| Compound | Case | Method | Remark | Result |
|---|---|---|---|---|
| In–As oxidation by Br$_2$(aq) in InAs modeled as the In(OH)$_2$(H$_2$O)-AsH$_2$ cluster | explicit solvation by 3 extra H2O, etchant conc. 1 M, nonconcerted oxidation, alternate mechanism to the lowest found | ωB97M-V/SMD//B3LYP-D4 | this method missed its lab check; rough, as a constrained structure stands in for a saddle; the metal has fewer neighbors than in many solids, so may react far more easily than its film; the metal may hold too few waters; ωB97M-V's barriers on metals are below measured ones | Gibbs energy barrier at 25 °C (largest rise from the reactants or any minimum reached first) 23.3 kJ/mol |
| Si0.5Ge0.5(100)-(2×1), with one H on each dimer atom, then modified (added HCl: 3.3 per nm²) | recoil ejection of GeH2 from the surface, kick along the outward normal to the group GeH2 as a whole, which has 2 Ge-Ge bonds to the surface and whose Ge lies 3.37 Å below the highest atom, 1.22 nm² cell at 0 K | PBEsol on r2SCAN geometries | not checked against measurements | frozen-atom removal energy (to take neutral GeH2 far away with every atom frozen) 4.23 eV |